bare Ru(0001) versus amorphous HfO2 with 6.7 OH per nm², initial uptake of trichloro(cyclopentadienyl)hafnium after the inhibitor bis(dimethylamino)dimethylsilane (100 Pa; a layer with a one-molecule gap in each cell wherever it stays), precursor at 10 Pa by transition-state theory on rev-vdW-DF2//r²SCAN+rVV10 (no better than guessing on published processes) (remark: this method missed its lab check on sticking probabilities; first steps on ideal surfaces, not a film's selectivity; one patch of a glass that a learned potential made; this approach missed its lab check on selectivity; uptake on HfO2 may be too high; uptake on Ru(0001) may be too high) -> log10 of the uptake rate on Ru(0001) over that on HfO2 (150 °C) 0.8, log10 of the uptake rate on Ru(0001) over that on HfO2 (250 °C) 1.8
hydroxylated alpha-phase Al2O3 (0001) with 15.3 × 10¹⁴ bridging OH groups per cm², O atom (in C2H6AlO3; bonded to C and O; accepting an H bond from O) of the adsorbed product of the step O-AlMe2* + O3 → O-AlMe(CH2-OOOH)* (earlier: AlMe3 monomer binds at O-H and loses Me as CH4), coverage 0.73 per nm² by HSE06 ΔSCF on r²SCAN+rVV10 geometries (remark: its lab check passed, but had no case like this; the product may have lower forms; less sure, as electrons probably drifted into a level that the hole pulls down) -> core-level O 1s binding energy (from the vacuum level of the adsorbate-free surface, calibrated to one measured line) 537.65 eV, core-level O 1s binding-energy shift (relative to the substrate's own line) 3.49 eV
gas-phase ion-pair formation e⁻ + BMe2(StBu) → BMe2⁺ + StBu⁻ + e⁻ by ωB97M-V//ωB97X-D3(BJ) (remark: not checked against measurements) -> thermochemical threshold energy at 0 K 8.37 eV
gas-phase dissociative ionization e⁻ + IrCp(PF3) → IrCp + PF3⁺ + 2 e⁻ by PBE0-D3(BJ)//ωB97X-D3(BJ) (remark: not checked against measurements; a ground state's spin is unsure) -> thermochemical threshold energy at 0 K 14.13 eV
F-modified (100) Si (2×1 reconstruction, starting termination of one Cl per dimer atom, 6.8 F-for-Cl substitutions per nm²), recoil ejection of SiF from the surface, kick along the outward normal to the group SiF as a whole, which has 3 Si-Si bonds to the surface and whose Si lies 1.51 Å below the highest atom, 1.18 nm² cell at 0 K by RPBE on r²SCAN geometries (remark: the same calculation in r2SCAN missed its lab check on differences between elements' cohesive energies) -> frozen-atom removal energy (to take neutral SiF far away with every atom frozen) 5.46 eV
clean Ru(0001), reaction Ru(PhEt)(Et-chd) → Ru(PhEt)* + Et-chd* (Ru(PhEt)(Et-chd) = (1-ethyl-1,4-cyclohexadiene)(ethylbenzene)ruthenium) at a full inhibitor layer of acetic acid (bound by AcOH → C2H3O2* + ½ H2; 7.6 per nm²), less one molecule per cell,, 1.57 nm² cell by r²SCAN+rVV10 (remark: not checked against measurements; a surface atom is drawn up, over an unknown barrier; from a constrained structure, not a true saddle) -> transition-state energy (relative to the separated reactants) 7.09 eV, activation barrier (from the adsorbed state) 7.68 eV, shift of the transition-state energy by the inhibitor (inhibited less uninhibited surface, each at its best site) 9.20 eV
one H substituting for O in amorphous In-Ga-Zn oxide (In:Ga:Zn = 3:1:1), mean over sites by HISS (remark: a learned potential made the glass; not checked against measurements; leaves out levels buried in the valence band, so may be too shallow; some of its traps are shallow in r2SCAN, and may ionise in a larger cell) -> filled Kohn-Sham defect level relative to the conduction band minimum (charge -1) -1.18 eV
polar orthorhombic HfO2 [Pca2_1], point defect Si_{Hf}, charge -1, spin 1/2, about C1 symmetry, nucleus: O with 3 Hf at 2.08 to 2.14 Å, 2.6 Å from the atom with the most spin by DFT-HSE06 (remark: the electron may be partly the host's own) -> net p spin on the atom (in its PAW sphere) 0.023 electrons
the aqueous oxidation of the Ge-Ge bond of GeH2(GeH3)-GeH3 (a cluster model of germanium) by peracetic acid with HF, 3 further explicit waters, etchant at 1 mol/L, its parts already together, one-step oxidation by ωB97M-V/C-PCM//B3LYP-D4 (remark: this method missed its lab check; probably too high, as this functional overestimates saddles with a long O-O bond) -> Gibbs energy of the transition state relative to the separated reactants (2 Ge-O bonds form, Ge-Ge breaks, O-O breaks and H transfer, 25 °C) 164.7 kJ/mol
MoOCl2* on Si-terminated Mo5Si3(110) by r²SCAN+rVV10//rev-vdW-DF2 (remark: the same calculation in rev-vdW-DF2 missed its lab check) -> adsorption energy (negative if bound) -4.14 eV, formation energy (against Mo(s), HCl(g), H2O(g) and H2(g)) -3.18 eV
InGaZnO4 in a low-density amorphous state at 5.53 g/cm³, Zn atom (bonded to 4 O; 3.09 Å from the defect) at an O vacancy holding one H (charge +1; as H on metal; the missing O was bonded to 1 In and 2 Zn; nearest metals Zn at 1.5 Å, Zn at 1.6 Å, In at 2.5 Å, Ga at 2.9 Å and Zn at 3.4 Å) by DFT-r2SCAN (remark: such values missed their lab check; a learned potential made the glass; the sign means little, as η is near 1) -> quadrupole coupling C_Q of ⁶⁷Zn -12.2 MHz, field-gradient asymmetry η 0.94
the gas-phase ligand exchange Ru(C2H5)Cp(CO)2 + SiH3N(CH3)2 → Ru(N(CH3)2)Cp(CO)2 + SiH3CH2CH3 by transition-state theory with Eckart tunneling on PW6B95-D3(BJ)//ωB97X-D3(BJ) (remark: not checked against measurements; part of the path wasn't followed, so the barrier may be higher) -> log10 of the rate constant in cm³ molecule⁻¹ s⁻¹ (100 °C, high-pressure limit) -51.1, log10 of the rate constant in cm³ molecule⁻¹ s⁻¹ (200 °C, high-pressure limit) -43.8, log10 of the rate constant in cm³ molecule⁻¹ s⁻¹ (300 °C, high-pressure limit) -39.0, log10 of the rate constant in cm³ molecule⁻¹ s⁻¹ (400 °C, high-pressure limit) -35.6
a-SiO2 surface at a coverage of 4.1 OH/nm², loss peak (mostly the O-H stretch of hydrogen-bonded OH bonded to Si; the higher in wavenumber of 2 such) in the infrared difference spectrum (after less before, reacting groups only, field normal to the surface, 20 cm-1 line width) of the step O-H* + O-SiMe2(NMe2)* → (O)2SiMe2* + HNMe2 (earlier: SiMe2(NMe2)2 binds at O-H and loses NMe2 as HNMe2), 1.5 nm² cell by r²SCAN+rVV10 (remark: such values missed their lab check in r2SCAN+rVV10; one small patch, and a learned potential made the glass; the product may have lower forms) -> harmonic wavenumber 3674 cm-1
non-crystalline LaAlO3, reaction La-O + NH3 → La-NH2 + H-O of one molecule with one La-O bond, at one 2.37 Å bond picked for a low product, with the attacked La bonded to 6 O, and the leaving O to 4 La at angles of 96°, 115° and 138° to the bond by PBE0-D3(BJ) on r²SCAN+rVV10 geometries (remark: a learned potential made the glass) -> calculated gap of the cell at Γ (before the molecule comes) 6.04 eV, calculated gap of the cell at Γ (with the molecule beside it, before it reacts) 6.07 eV
gas-phase fragmentation of ZrS2⁺ to S⁺ and neutral ZrS by ωB97M-V//ωB97X-D3(BJ) (remark: not checked against measurements; a ground state's spin is unsure; spin-contaminated) -> dissociation energy at 0 K 7.31 eV
gaseous LuI⁻, doublet, anion of: lutetium monoiodide by ωB97X-D3(BJ) (remark: more diffuse functions might bind the anion more) -> Hirshfeld charge on the Lu atom -0.60 e, Hirshfeld charge on the I atom -0.40 e, Hirshfeld spin population on the Lu atom 0.99, Hirshfeld spin population on the I atom 0.01
dissociation of adsorbed CH3CNCH3 into adsorbed CH3NCCH2 and H on Cu(111) by RPBE//rev-vdW-DF2 (remark: not checked against measurements) -> reaction energy (each species adsorbed separately) 1.04 eV
reaction Ti(CH3CH(CH3)O)3N* → Ti(CH3CH(CH3)O)2N* + CH3CH(CH3)O* on N/Ti-terminated TiN(100) by r²SCAN+rVV10//rev-vdW-DF2 (remark: this method puts whole depositions too far uphill) -> reaction energy (each species adsorbed separately) 0.75 eV
amorphous In-Ga-Zn oxide (In:Ga:Zn = 5:1:3), In atom (bonded to 5 O; 3.86 Å from the defect) at an O vacancy holding two H (charge +2; as one H on metal and a hydroxyl; the missing O was bonded to 3 In and 1 Zn; nearest metals In at 2.0 Å, In at 2.5 Å, In at 2.6 Å, Zn at 2.6 Å and In at 3.6 Å) by LAK on r²SCAN geometries (remark: such values missed their lab check, which had only other elements; a learned potential made the glass) -> quadrupole coupling C_Q of ¹¹⁵In 257 MHz
amorphous In-Ga-Zn-O (In:Ga:Zn = 2:1:2), O atom (neighbours Zn at 1.95 Å (which has 4 O), In at 2.06 Å (5 O), In at 2.16 Å (5 O), In at 2.64 Å (6 O)), defect-free, quenched sample 4 by DFT-r2SCAN (remark: not checked against measurements; a learned potential made the glass) -> initial-state O 1s binding-energy shift (relative to its element's mean in the defect-free film) 0.21 eV
the gas-phase dissociative electron attachment e⁻ + Sb(NMe2)2 → Sb(NMe2) + NMe2⁻ by ωB97M-V//ωB97X-D3(BJ) (remark: not checked against measurements; a ground state's spin is unsure) -> thermochemical threshold energy at 0 K 1.60 eV
gas-phase reaction Si(NMe2) → Si + NMe2 by ωB97M(2)//PBE0-D3(BJ) (remark: not checked against measurements) -> bond dissociation enthalpy at 298 K 386.0 kJ/mol
AlH2Cp adsorbed on Al-terminated RuAl(100) by detailed balance with unit sticking on rev-vdW-DF2 (remark: this method missed its lab check on binding energies) -> log10 of the desorption rate constant in s⁻¹ (200 °C) -7.5, log10 of the desorption rate constant in s⁻¹ (300 °C) -3.0, log10 of the desorption rate constant in s⁻¹ (400 °C) 0.1
gas-phase dissociative electron attachment e⁻ + ZnEt2(py) → ZnEt(py) + C2H5⁻, py: pyridine by r²SCAN-D4//ωB97X-D3(BJ) (remark: not checked against measurements) -> thermochemical threshold energy at 0 K 2.83 eV
HfSiO4 [I41/amd], Sn on Hf's site, charge -2, atom: Sn with 8 O at 2.31 to 2.51 Å, part of the defect by PBEsol ΔSCF on r²SCAN geometries (remark: such values missed their lab check, which had only other elements) -> core-level Sn 3d binding-energy shift (relative to Sn on Hf's site at charge 0) -3.14 eV
gaseous PtBr4, name: platinum tetrabromide by ωB97M-V//ωB97X-D3(BJ) (remark: not checked against measurements; a ground state's spin is unsure) -> vertical ionization energy 9.64 eV, adiabatic ionization energy 9.41 eV, vertical electron affinity 4.91 eV, adiabatic electron affinity 5.04 eV
Mg/O co-doped GaN (2.08% Mg on metal sites, 2.08% O on anion sites) constrained to the flat-layered hexagonal geometry, stress-free, one quasi-random Ga47MgN47O cell by r²SCAN+rVV10 (remark: not checked against measurements) -> energy relative to the wurtzite phase 467.9 meV per formula unit
the reaction Al(CH3CH(CH2)CH3)(Cp)* → Al(Cp)* + CH3CH(CH2)CH3* on Al-terminated Al3Ta(110) by rev-vdW-DF2 (remark: this method puts whole depositions too far uphill) -> reaction energy (each species adsorbed separately) 0.17 eV
AlCl3 on clean NiAl(110), coverage 1.08 per nm², intact by r²SCAN+rVV10 -> net Bader charge on the adsorbate -0.25 e, work function change on adsorption 0.56 eV
a-InGaO (In:Ga = 2:1), O atom (bonded to 3 In and 1 Ga at 1.94 to 2.51 Å), defect-free, quenched sample 1 by DFT-r2SCAN (remark: such values missed their lab check; a learned potential made the glass) -> quadrupole coupling C_Q of ¹⁷O -2.73 MHz, field-gradient asymmetry η 0.71
the transition state in the aqueous cleavage of the Y-O bond of Y(OH)2(H2O)-OSi(OH)3 (a cluster model of a silicate of Y) by water, 3 further explicit waters, in pure water, hydrolysis; at this point: Y-O breaks by B3LYP-D4/C-PCM -> Y-O distance (bond to the leaving group) 3.160 Å, magnitude of the imaginary frequency 72 cm-1
amorphous Si3N4 with 4.3 NH2 and 4.3 NH per nm², HfCl4 adsorbed on a full inhibitor layer of butanoic acid (bound by nPrCOOH + NH2* → C4H7O2* + NH3; 4.3 per nm²), 1.16 nm² cell, gas at 10 Pa by transition-state theory on HSE06-D3(BJ)//r²SCAN+rVV10 (remark: not checked against measurements; one patch of a glass that a learned potential made; the slab has a lower form; with estimated vibrations) -> log10 of the equilibrium fractional coverage by the intact molecule, ignoring reactions (250 °C) -1.9